{"compound": "kotulskite (palladium monotelluride)", "space_group": "P63/mmc", "method": "HSE06", "lowest optical phonon at the zone centre (negative if imaginary) [cm⁻¹]": 76.68}